Compound; Case; Theory; Remark; Result
splitting of the Ge-Ge bond by aqueous F⁻ in the GeH₂(GeH₃)-GeH₃ cluster representing germanium; 1 additional explicit water molecule(s), etchant 1 mol/L, direct mechanism without adduct; r2SCAN-D4/SMD//B3LYP-D4; "this method missed its lab check; the change with temperature is unreliable; with so few waters the barrier may be far off; ωB97M-V's barriers for Ge and SiGe are far above those from measured etch rates"; log10 of the Eyring rate per bond in s⁻¹ (80 °C, 1 mol/L of etchant) -4.4
oxidation of the Si-Si bond in the silicon cluster model SiF₃-SiH₂OH by H₂O₂ in aqueous solution; stepwise oxidative pathway, 1 M etchant, 3 added explicit waters; DLPNO-CCSD(T)/CBS//B3LYP-D4 plus ωB97M-V/SMD solvation; "this method missed its lab check; the change with temperature is unreliable"; log10 of the Eyring rate per bond in s⁻¹ (80 °C, 1 mol/L of etchant) 3.5
F⁻-induced W–O bond scission in the WO₃ model cluster WO₂(OH)-OWO₂OH in water; without additional explicit water molecules, etchant 1 mol L⁻¹, route in which the metal binds the incoming group first; ωB97M-V/C-PCM//B3LYP-D4; "this method missed its lab check; the change with temperature is unreliable; the metal has fewer neighbors than in many solids, so may react far more easily than its film; the metal may hold too few waters; with so few waters the barrier may be far off; ωB97M-V's barriers on metals are below measured ones; forms with a further bridge, which can be much lower, were left out"; log10 of the Eyring rate per bond in s⁻¹ (80 °C, 1 mol/L of etchant) 8.2
Si–H bond-breaking reaction in the aqueous acid hydrolysis of Si(OH)₃-H by H₃O⁺; extra explicit waters: 3, etchant: 1 M, mechanism: associative; DLPNO-CCSD(T)/CBS//B3LYP-D4 plus ωB97M-V/SMD solvation; "this method missed its lab check; the change with temperature is unreliable; probably too high, as the hydronium must stay beside the bond"; "log10 of the Eyring rate per bond in s⁻¹ (80 °C, 1 mol/L of etchant) -7.6; log10 of the Eyring rate per bond in s⁻¹ (160 °C, 1 mol/L of etchant) -5.5"
the aqueous cleavage of the Ge-O bond of Ge(GeH3)3-OH (a cluster model of germanium) by F⁻; 3 further explicit waters, etchant at 1 mol/L, associative path; PBE0-D3(BJ)/SMD//B3LYP-D4; "this method missed its lab check; rough, as its top isn't a saddle"; log10 of the Eyring rate per bond in s⁻¹ (25 °C, 1 mol/L of etchant) -1.3
the aqueous cleavage of the Si-N bond of Si(NH2)3-NH2 (a cluster model of silicon nitride) by HF; 6 further explicit waters, etchant at 1 mol/L, associative path; LC-ωPBE-D3(BJ)/SMD//B3LYP-D4; "this method missed its lab check; the change with temperature is unreliable; ωB97M-V's Si-N barriers are far below those from measured etch rates"; log10 of the Eyring rate per bond in s⁻¹ (80 °C, 1 mol/L of etchant) 9.1
Si–O bond cleavage by aqueous HF₂⁻ in the low-k organosilicate cluster model Si(CH₃)(OH)₂-OSiH₃; extra explicit waters: 4, etchant: 1 M, mechanism: associative; r2SCAN-D4/SMD//B3LYP-D4; "this method missed its lab check; the change with temperature is unreliable"; log10 of the Eyring rate per bond in s⁻¹ (80 °C, 1 mol/L of etchant) 4.3
cleavage of the Si–N bond of the silicon nitride cluster model Si(NH₂)₂(OH)-NHSiH₃ by HF in aqueous solution; no added explicit waters, c(etchant) = 1 mol dm⁻³, via an associative pathway; r2SCAN-D4/SMD//B3LYP-D4; "this method missed its lab check; the change with temperature is unreliable; probably overstates the barrier, as another protonated group would leave first; ωB97M-V's Si-N barriers are far below those from measured etch rates"; log10 of the Eyring rate per bond in s⁻¹ (80 °C, 1 mol/L of etchant) -2.5
hydrolysis of the Ge-H bond of Ge(GeH₃)₃-H (a cluster model of germanium) by water assisted by H₃PO₄ in aqueous solution; 3 additional explicit water molecules, 1 M etchant, direct pathway without adduct formation; r2SCAN-D4/SMD//B3LYP-D4; "this method missed its lab check; the change with temperature is unreliable; ωB97M-V's barriers for Ge and SiGe are far above those from measured etch rates"; "log10 of the Eyring rate per bond in s⁻¹ (80 °C, 1 mol/L of etchant) -9.9; log10 of the Eyring rate per bond in s⁻¹ (160 °C, 1 mol/L of etchant) -7.5"
aqueous Si(OH)₂F-OSi(OH)₃ + H₂F₃⁻ reaction (Si–O cleavage, SiO₂ cluster model); extra explicit waters: 3, etchant: 1 M, mechanism: associative; r2SCAN-D4/SMD//B3LYP-D4; "this method missed its lab check; the change with temperature is unreliable"; log10 of the Eyring rate per bond in s⁻¹ (80 °C, 1 mol/L of etchant) 8.0
H₂O₂-induced oxidation in water of the In–As linkage in an In(OH)₂(H₂O)–AsH₂ cluster representing InAs; stepwise oxidative pathway, 1 M etchant, 6 added explicit waters; LC-ωPBE-D3(BJ)/SMD//B3LYP-D4; "this method missed its lab check; the change with temperature is unreliable; the metal has fewer neighbors than in many solids, so may react far more easily than its film; the metal may hold too few waters; ωB97M-V's barriers on metals are below measured ones"; log10 of the Eyring rate per bond in s⁻¹ (80 °C, 1 mol/L of etchant) -9.9
aqueous Al(OH)₂(H₂O)-PH₂ + OH⁻ reaction (Al–P cleavage, AlP cluster model); with 3 extra water molecules treated explicitly, 1 mol L⁻¹ etchant, via hydrolysis; r2SCAN-D4/SMD//B3LYP-D4; "this method missed its lab check; the change with temperature is unreliable; the metal has fewer neighbors than in many solids, so may react far more easily than its film; the metal may hold too few waters; ωB97M-V's barriers on metals are below measured ones"; log10 of the Eyring rate per bond in s⁻¹ (80 °C, 1 mol/L of etchant) 8.3
water attack that cleaves the W–N bond of the oxidized tungsten nitride surface model WO₂(OH)-NHWO₂OH in an aqueous medium; model with 3 extra explicit waters, bond hydrolysis in pure water; PBE0-D3(BJ)/SMD//B3LYP-D4; "this method missed its lab check; the change with temperature is unreliable; the metal has fewer neighbors than in many solids, so may react far more easily than its film; the metal may hold too few waters; ωB97M-V's barriers on metals are below measured ones; forms with a further bridge, which can be much lower, were left out"; "log10 of the Eyring rate per bond in s⁻¹ (80 °C, in pure water) 9.5; log10 of the Eyring rate per bond in s⁻¹ (160 °C, in pure water) 10.1"
aqueous OH⁻ cleaving the Si-Si bond of Si(OH)₃-SiH₂BH₃⁻ (boron-doped Si, cluster model); extra explicit waters: 3, etchant: 1 M, mechanism: associative; r2SCAN-D4/SMD//B3LYP-D4; "this method missed its lab check; the change with temperature is unreliable; continuum solvation is poor at so high a charge"; log10 of the Eyring rate per bond in s⁻¹ (80 °C, 1 mol/L of etchant) -0.4
the aqueous oxidation of the Si-Ge bond of SiH(GeH3)(OH)-GeH3 (a cluster model of SiGe) by peracetic acid with HF; 3 further explicit waters, etchant at 1 mol/L, its parts already together, multistep oxidation; r2SCAN-D4/SMD//B3LYP-D4; "this method missed its lab check; the change with temperature is unreliable; ωB97M-V's barriers for Ge and SiGe are far above those from measured etch rates"; log10 of the Eyring rate per bond in s⁻¹ (80 °C, 1 mol/L of preassociated etchant) 2.2
oxidative attack of H₂O₂ together with NH₃ on the Si–Si bond of the silicon model cluster SiH₂F-SiH₃ in water; 1 mol dm⁻³ preassociated etchant, 3 further water molecules treated explicitly, oxidation in more than one elementary step; r2SCAN-D4/SMD//B3LYP-D4; "this method missed its lab check; the change with temperature is unreliable"; log10 of the Eyring rate per bond in s⁻¹ (80 °C, 1 mol/L of preassociated etchant) 8.8
aqueous cleavage of the Si-H bond of Si(OH)-H on an edge of a ten-atom cage cut from silicon and capped with H, as on a (100) face (a cluster model of silicon) by OH⁻ with N(CH3)4⁺; 3 additional explicit water molecules, 1 M preassociated etchant, associative pathway; r2SCAN-D4/SMD//B3LYP-D4; "this method missed its lab check; the change with temperature is unreliable"; log10 of the Eyring rate per bond in s⁻¹ (80 °C, 1 mol/L of preassociated etchant) 4.4
the aqueous cleavage of the Si-N bond of Si(NHSiH3)(NH2)2-NHSiH3 (a cluster model of silicon nitride) by water (helped by NH3); 3 further explicit waters, etchant at 1 mol/L, associative path; ωB97M-V/C-PCM//B3LYP-D4; "this method missed its lab check; the change with temperature is unreliable; ωB97M-V's Si-N barriers are far below those from measured etch rates"; log10 of the Eyring rate per bond in s⁻¹ (80 °C, 1 mol/L of etchant) -0.8
aqueous cleavage of the Si-O bond of SiF-O at a bridgehead of the cage Si(OSiH2O)3SiH (a cluster model of SiO2) by H3PO4; extra explicit waters: 3, etchant: 1 M, mechanism: associative; LC-ωPBE-D3(BJ)/SMD//B3LYP-D4; "this method missed its lab check; the change with temperature is unreliable"; "log10 of the Eyring rate per bond in s⁻¹ (80 °C, 1 mol/L of etchant) 2.4; log10 of the Eyring rate per bond in s⁻¹ (160 °C, 1 mol/L of etchant) 2.3"
wet-etch reaction in which liquid water breaks the Si-Si bond of silicon modeled as a Si(SiH₃)F₂-SiH₃ cluster; no-adduct direct mechanism, +1 explicit H2O, neat water; ωB97M-V/C-PCM//B3LYP-D4; "this method missed its lab check; the change with temperature is unreliable"; "log10 of the Eyring rate per bond in s⁻¹ (80 °C, in pure water) -6.1; log10 of the Eyring rate per bond in s⁻¹ (160 °C, in pure water) -3.9"
aqueous cleavage of the Hf-O bond of Hf(OH)₃-OAl(OH)₂(H₂O) (a cluster model of doped or mixed HfO₂) by H₃PO₄; with 3 extra explicit water molecules and 1 M etchant, route where the new group first attaches to the metal; PBE0-D3(BJ)/SMD//B3LYP-D4; "this method missed its lab check; the change with temperature is unreliable; the metal has fewer neighbors than in many solids, so may react far more easily than its film; the metal may hold too few waters; ωB97M-V's barriers on metals are below measured ones; forms with a further bridge, which can be much lower, were left out"; "log10 of the Eyring rate per bond in s⁻¹ (80 °C, 1 mol/L of etchant) 6.9; log10 of the Eyring rate per bond in s⁻¹ (160 °C, 1 mol/L of etchant) 7.9"
Ge–Si bond cleavage in GeH₃-SiH₃ (SiGe cluster model) by HF₂⁻ and NH₄⁺ in aqueous solution; direct reaction with 1 M pre-associated etchant without forming an adduct, 3 extra explicit solvent waters; PBE0-D3(BJ)/SMD//B3LYP-D4; "this method missed its lab check; the change with temperature is unreliable; ωB97M-V's barriers for Ge and SiGe are far above those from measured etch rates"; log10 of the Eyring rate per bond in s⁻¹ (80 °C, 1 mol/L of preassociated etchant) -12.4
the aqueous cleavage of the Zn-Se bond of Zn(OH)(H2O)2-SeH (a cluster model of ZnSe) by OH⁻; 3 further explicit waters, etchant at 1 mol/L, hydrolysis; PBE0-D3(BJ)/SMD//B3LYP-D4; "this method missed its lab check; the change with temperature is unreliable; the metal has fewer neighbors than in many solids, so may react far more easily than its film; the metal may hold too few waters; ωB97M-V's barriers on metals are below measured ones"; log10 of the Eyring rate per bond in s⁻¹ (80 °C, 1 mol/L of etchant) 6.0
the aqueous cleavage of the Si-C bond of SiF3-CH2NH2 (a cluster model of a low-k film, as made or after a plasma) by F⁻; 3 further explicit waters, etchant at 1 mol/L, associative path; r2SCAN-D4/SMD//B3LYP-D4; "this method missed its lab check; the change with temperature is unreliable"; log10 of the Eyring rate per bond in s⁻¹ (80 °C, 1 mol/L of etchant) -3.2